DFT results

| Compound | Space group | System | Method | Remark | Result |
|---|---|---|---|---|---|
| AlGaSrS$_{4}$ | P4/nbm | magnesium on the aluminum site (Mg$_{Al}$), defect formation energy minimized over growth conditions | r2SCAN with HSE06 band edges | further charges may be stable | formation energy with Fermi level in mid gap 0.76 eV |
| CaAlO(BO3) | Ccc2 | O vacancy, site 8d at 0.15 0.37 0.73 | HSE06 | further charges may be stable; From another starting structure this defect rearranged the whole cell, so a lower form exists, its energies are upper limits, and its levels may be wrong | transition level above valence band (+2/0) 3.56 eV; transition level below conduction band (+2/0) 3.02 eV |